First-principles data

Within PBEsol on r2SCAN+rVV10 geometries, a tetragonal P4mm KNbO₃(001) ferroelectric capacitor with Al(001) electrodes under short-circuit boundary conditions (16 cation planes thick, ending in NbO2 below and KO above, fcc Al strained to fit the film, abrupt single-domain model, polarized toward the top interface) (remark: not checked against measurements; an electrode reconstructed; sensitive to the k-mesh; carriers spilled into the film in r2SCAN+rVV10, so barriers and fields reflect a pinned band edge, not the interface) is found to have an internal electric field along the film normal (positive along the polarization) of 0.3 MV/cm. Within PBE0-D3(BJ), the gas-phase reaction Hf(OEt)4 + NH3 → Hf(NH2)(OEt)3 + EtOH (remark: not checked against measurements; the saddle lies below the separated products; the barrier from the reactants' complex may be much higher) is found to have a ΔH‡ (298 K), one step, relative to separated reactants of 34.4 kJ/mol and a S(TS) − ΣS(separated reactants) at 298 K and 1 bar, one step of -185 J/(mol K). P_Si-Mg_Si in α-quartz SiO₂ [P3₂21, no. 154] (charge -1, C1 symmetry, local vibrational mode: the 2nd highest of 2, mainly a stretch of O-P, in a phonon gap) was studied in HSE06 at r2SCAN's lattice (remark: its lab check passed, but had no case like this), where its harmonic wavenumber ν̃ equals 1038 cm⁻¹. An O atom (bonded to 2 Si at 1.59 to 1.60 Å with an angle of 148°; 5.6 Å into the amorphous SiO2 from the interface) in a stack of (1-100) GaN capped with SiO₂ was studied in PBEsol ΔSCF on HSE06 geometries (remark: atoms' shifts narrowly missed their lab check; one small model of the interface), where its O 1s binding energy shift relative to the average inside the amorphous SiO₂ equals 0.05 eV, its initial-state O 1s core-level shift with respect to the average line position inside the a-SiO₂ equals 0.07 eV and its final-state contribution to the O 1s core-level shift relative to the mean line inside the amorphous SiO₂ equals -0.02 eV. The reaction CHO2* + H* → H2 + CO2* at a full inhibitor layer of HCOOH (bound by HCOOH + OH* → CHO2* + H2O; 4.5 per nm²) on amorphous Al₂O₃ surface bearing 7.2 OH groups per nm² (supercell area of 1.11 nm²) was studied in transition-state theory on ωB97M-V//r2SCAN+rVV10 (remark: r2SCAN+rVV10 missed its lab check on layers' densities and losses; one patch of a glass that a learned potential made; the initial surface has a lower form; the slab has a lower form; with estimated vibrations), where its log10(kf/s⁻¹) at 250 °C equals -7.5. Within r²SCAN, a Ga atom (bonded to 4 O at 1.83 to 1.89 Å) in amorphous InGaZnO4 of low density (5.24 g/cm³) (defect-free, quenched sample 2) (remark: such values missed their lab check; a learned potential made the glass) is found to have a ⁷¹Ga quadrupole coupling constant (C_Q) of 11.6 MHz and a quadrupole asymmetry parameter η of 0.25. Within PBEsol on HSE06 geometries, Mn_Si in c-Si (charge -2, spin 5/2, about Td symmetry, nucleus: Si with 4 Si at 2.35 to 2.36 Å, 7.71 Å from the atom with the most spin, mean of 12 alike) (remark: the isotropic part lacks core polarization) is found to have a ²⁹Si isotropic hf coupling (Axx + Ayy + Azz)/3 of -1.25 MHz and a silicon-29 dipolar hyperfine coupling constant (A∥ − A_iso)/2 of -0.23 MHz. Within r2SCAN-D4//ωB97X-D3(BJ), the product complex of the gas-phase ligand exchange MoO2I2 + AlH(CH3)2 → MoH(O)2I + Al(CH3)2I (singlet) (remark: not checked against measurements) is found to have a H(298 K) − ΣH(free reactants, 298 K) of -155.0 kJ/mol.